We ran SCAN on a neutral O_i center in BaOsTeO6 [P312] (27-atom simulation cell) and found that its total spin moment m_s of the cell is 4 Bohr magnetons and its largest on-site spin moment is 1.696 Bohr magnetons.
When a neutral Sb-on-In antisite (site 4 of 5) in In5SnSb3Te [P1] (30-atom cell) is calculated with DFT (PBEsol), the calculated E_gap (HOMO-LUMO) is 0.196 eV.
When the (001) surface of marcasite-type NiSe2 [Pnnm] (7.3 Å film) is calculated with r2SCAN meta-GGA, the mean nearest-neighbor separation is 2.316 Å, the separation of the film's two opposite outermost atomic planes is 5.530 Å and the shortest nearest-neighbor distance is 2.249 Å.
When a neutral Va_La center (site 1 of 5) in MgLa14Bi [P4/mmm] (32-atom simulation cell) is calculated with rMS-RPBEl, the electronic DOS in a window of about ±0.4 eV centered on the Fermi energy is 1.443 states/eV per atom.
When a (100)-oriented surface of Sc5GeS5 [C2/m] (11.0-Å-thick slab) is calculated with r2SCAN meta-GGA, the mean nearest-neighbor separation is 2.535 Å, the separation of the film's two opposite outermost atomic planes is 9.610 Å and the shortest nearest-neighbor distance is 2.451 Å.
When a neutral Pd_Sc center (next to 8 Pd and 6 Sc) in Sc4IrPd3 [P4/mmm] (32-atom simulation cell) is calculated with N12, the electronic DOS in a window of about ±0.4 eV centered on the Fermi energy is 0.663 states/eV per atom.
We ran HSE06 hybrid DFT on a (110)-oriented surface of CsCl-type LuCd (10.2-Å-thick slab) and found that its calculated bandgap is 0.00 eV.
When Sc8Pt6SnGe [Fmm2] is calculated with DFT-LDA, the electronic DOS in a window of about ±0.4 eV centered on the Fermi energy is 0.692 states/eV per atom.
We ran HSE06 hybrid DFT on a Cd_Ga center (site 2 of 3) in InGa5PAs5 [P2] (1 out of 10) and found that its calculated maximum gap around the Fermi energy is 0.879 eV and its calculated E_gap (HOMO-LUMO) is 0.000 eV.
When Sr2CaCr3Ni3P6 [F222] is calculated with r2SCAN meta-GGA, the ρ is 4.818 g/cm³, the mean nearest-neighbor separation is 2.427 Å, the lattice parameter a is 5.385 Å, the b is 11.62 Å, the unit-cell parameter c is 16.15 Å and the average distance d_avg from Sr to the 22 nearest atoms is 3.492 Å.
When a neutral Va_In center in Ca3InNSb2 [Immm] (35-atom simulation cell) is calculated with HSE06 hybrid DFT, the electronic DOS in a window of about ±0.4 eV centered on the Fermi energy is 0.436 states/eV per atom.
When a neutral Va_Se center in LiZn2GaSe4 [I-42m] (40-atom cell, μ_i = μ_i(pure element)) is calculated with DFT (PBEsol), the energy of formation is 2.89 eV.